Simulation summary

dipolar dissociation (DD) channel e⁻ + CF<sub>2</sub>Br<sub>2</sub> → F⁻ + [CFBr<sub>2</sub>]⁺ + e⁻ (gas phase); CCSD(T)//ωB97X-D3(BJ) (remark: not checked against measurements); thermodynamic threshold (T = 0 K) 9.49 eV
the gas-phase dissociative ionization e⁻ + MoO2(NMe2)2 → MoO(NMe2)2 + O⁺ + 2 e⁻; r²SCAN-D4//ωB97X-D3(BJ) (remark: not checked against measurements); thermodynamic threshold (T = 0 K) 20.75 eV